First-principles data

crystal; symmetry; system; method; remark; total magnetic moment per atom [μB per atom]
Co4NiAl3; R3m, No. 160; (11-20) surface, t_film = 6.5 Å; PBEsol; -; 0.73
TiIrCoSi; F-43m, No. 216; (110) surface, t_film = 8.3 Å; r²SCAN; not the ground state; 0.28
NbCrS5; P21/m, No. 11; -; r²SCAN; -; 0.38
Mn2Ga2Si; -; (0001) slab, thickness t ≈ 10 Å (ordered-cell indices), Pb substitution at the outermost Ga sites; r²SCAN; -; 1.20
Ta6NbCo6; R-3m; (10-11) surface, 4.2 Å film; r²SCAN; -; 0.44
MoFe4Rh; F-43m, No. 216; -; r²SCAN; doubtful; 1.52
FeGa2Al6; P-62m, No. 189; -; LDA; -; 0.03
RuCoGa2; Fm-3m, No. 225; (110) surface, t_film = 4.1 Å; HSE12s; -; 0.70